formula & space group & system & functional & remark & surface energy per unit area [J m⁻²] & observed \\
\hline
Ru$_2$Al$_3$(001) surface & I4/mmm, tetragonal & 21.5 Å thin film & PBE & - & 1.30 & - \\
NbSiAs(100) surface & P4/nmm, tetragonal & 7.0 Å thin film & LDA & doubtful: it includes the strain energy of another functional's geometry & 2.21 & - \\
GaAlInN$_3$(11$\bar{2}$0) surface & P3m1, trigonal & 4.6 Å thin film & PET-OMat-S+D3(BJ) (machine-learned potential) & - & 2.29 & - \\
Mn2ZnAl & P4/mmm & (110) surface, 7.7 Å film & LDA & doubtful: it includes the strain energy of another functional's geometry & 2.18 & - \\
tetragonal YOCl(100) surface & - & 5.9 Å thin film & SevenNet-l3i5+D3(BJ) (machine-learned potential) & - & 0.99 & - \\
NiO(101) surface & P4$_2$/mmc, tetragonal & 12.1 Å thin film & PBEsol+U & doubtful: it includes the strain energy of another functional's geometry & 1.52 & - \\
InGa$_2$As$_2$Bi(11$\bar{2}$0) surface & P3m1, trigonal & 6.4 Å thin film & PET-OMAD-S (machine-learned potential) & - & 0.38 & - \\
Cd$_2$MgS$_3$(11$\bar{2}$0) surface & P3m1, trigonal & 6.1 Å thin film & TPSS & doubtful: it includes the strain energy of another functional's geometry & 0.44 & - \\
stishovite (SiO$_2$) & P4$_2$/mnm, tetragonal & (110) slab, 8.9 Å thin film & PBE+D3 & doubtful: it includes the strain energy of another functional's geometry & 1.76 & SiO2 (phase not stated): mean surface energy = 0.287 J/m² (surface free energy in vacuo) \\
K$_2$PdAs$_2$(100) surface & Cmcm, orthorhombic & 6.6 Å thin film & r2SCAN & doubtful: it includes the strain energy of another functional's geometry & 0.23 & - \\
Fe4Co & C2/c & (001) surface, 6.6 Å film & revPBE & doubtful: it includes the strain energy of another functional's geometry & 3.59 & - \\
BaPI(010) surface & Cc, monoclinic & 5.1 Å thin film & revPBE+D3(BJ) & doubtful: it includes the strain energy of another functional's geometry & 0.19 & - \\
YNi2B2C & I4/mmm & (100) surface, 7.0 Å film & r2SCAN & doubtful: it includes the strain energy of another functional's geometry & 2.36 & - \\
AlScGaN$_3$(110) surface & I4mm, tetragonal & 4.3 Å thin film & PET-OMat-S (machine-learned potential) & - & 0.87 & - \\
KInTe2 & I4/mcm & (101) surface, 8.5 Å film & PET-MAD-S 1.6 (machine-learned potential) & - & 0.37 & - \\
B20 CoSi & P213 & (001) surface, 6.6 Å film & PBE & - & 1.89 & - \\